Simulation summary

transition-state theory on rev-vdW-DF2//r2SCAN+rVV10 (no better than guessing on published processes) predicts that the initial uptake of MoO2Cl2 after the inhibitor 3-hexyne (100 Pa; a full layer wherever it stays) on bare C54-TiSi2(001) vs. a-HfO2 (6.7 OH/nm²) (p_precursor = 10 Pa) (remark: this method missed its lab check on sticking probabilities; first steps on ideal surfaces, not a film's selectivity; one patch of a glass that a learned potential made; the limits are for a further step that takes 1 s or no time; the slab has a lower form; this approach missed its lab check on selectivity; uptake on TiSi2(001) may be too high) has a lower limit of log10 of the uptake rate on TiSi2(001) over that on HfO2 (550 °C) of -6.7 and a upper limit of log10 of the uptake rate on TiSi2(001) over that on HfO2 (550 °C) of 0.4.